Simulation summary

compound	symmetry	system	functional	remark	γ$_{surf}$ [J m-2]
MgAlB4	Immm	(100) surface, 9.1 Å film	PET-OMat-S (machine-learned potential)	-	2.39
Sr2N	R-3m	(11-20) surface, 3.8 Å film	PBE	doubtful: it includes the strain energy of another functional's geometry	0.42
HgZnTe2	R3m	(11-20) surface, 6.6 Å film	PET-OMAD-S (machine-learned potential)	-	0.23
(11$\bar{2}$0)-oriented Hf$_2$Zr$_2$CN$_3$ surface	P$\bar{3}$m1	thickness t = 4.7 Å	PBEsol	-	3.03
(010)-oriented Zr$_2$NbCN$_2$ surface	Imm2	thickness t = 9.1 Å	optB88-vdW	doubtful: it includes the strain energy of another functional's geometry	1.70
(100)-oriented PdNiSn$_2$ surface	Pmn2$_1$	thickness t = 3.9 Å	PBE	doubtful: it includes the strain energy of another functional's geometry	0.88
(001)-oriented CdBiS$_2$Cl surface	Pnma	thickness t = 18.8 Å	PBEsol	-	0.47
(010)-oriented Ti$_3$CN$_2$ surface	Cmmm	thickness t = 19.1 Å	PET-MAD-S 1.6 (machine-learned potential)	-	1.64
vacancy-ordered double perovskite Rb2TiCl6	Fm-3m	(111) surface, 17.7 Å film	PET-OMat-S (machine-learned potential)	-	0.04
(0001)-oriented ruthenium metal surface	-	thickness t = 6.4 Å	PET-OMat-S (machine-learned potential)	-	2.49
(001)-oriented Hf$_2$N$_2$O surface	C2/c	thickness t = 4.8 Å	PBEsol	-	2.19
(001)-oriented MoCo$_2$B$_4$ surface	Immm	thickness t = 18.5 Å	PBEsol	-	2.65